Within r2SCAN, La2Au4GeBi (space group P-3m1) is found to have a mean atoms-in-molecules (AIM) basin volume for La of 21.6 Å^3, a mean atoms-in-molecules (AIM) basin volume for Au of 24.7 Å^3, a mean atoms-in-molecules (AIM) basin volume for Ge of 23.0 Å^3 and a mean atoms-in-molecules (AIM) basin volume for Bi of 28.2 Å^3.
Within r2SCAN, molybdenum iron phosphide (Mo2Fe6P3) (space group Pmmn) is found to have a resistivity × MFP, worst axis of 33.3 ×10⁻¹⁶ Ω m² and a degree of spin polarization of the current of -5 %.
rubidium aluminum phosphide (Rb3Al2P3) (space group P21/m) was studied in r2SCAN+rVV10, where its electron m* at 4° relative to the c axis equals 0.55 m_e, its electron effective mass along the b axis equals 0.59 m_e and its m_e* at 4° from the (100) plane normal equals 1.3 m_e.
Within r2SCAN, YIr2GeSi (space group P4/nmm) is found to have an elastic stiffness C11 of 265 GPa, an elastic stiffness C12 of 144 GPa, an elastic stiffness C13 of 146 GPa, an elastic stiffness C33 of 273 GPa, an elastic stiffness C44 of 69.6 GPa and an elastic stiffness C66 of 76.5 GPa.